crystal & symmetry & method & visible light transmittance of a film 200 nm thick [%] & plasmonic quality factor −ε1/ε2 at 555 nm & power reflection coefficient at 555 nm [%] & difference in %R between polarizations (λ = 555 nm) [points] \\
\hline
ScTaN2 & P63/mmc & r²SCAN & 0.00 & 0.00 & 49 & 2 \\
Rb₈HfS₄ & F-43m & r²SCAN+rVV10 & 9 & 0.00 & 8 & 0 \\